First-principles data

otherwise clean GaN(11-20), reaction NH3(g) + C2H5* → NH2* + C2H6(g) (exchange with a surface group; the molecule's H atom bonds to the surface group's C atom, and the rest of the molecule stays on the surface) at a surface Ga atom, a neighbouring N bears H, 1.14 nm² cell; r2SCAN+rVV10 (remark: not checked against measurements; the barrier may be largely the molecule's release from another site); TS energy vs. separated reactants 0.04 eV; E_a,rev (from adsorbed products) 0.26 eV